## Hg7SeSTe5 [No. 8], biaxial ε∥ = -0.75%, (001) plane
LDA results
energy difference ΔE with respect to the unstrained lattice: 0.873 meV per atom
mean biaxial stress (tension positive): -0.579 GPa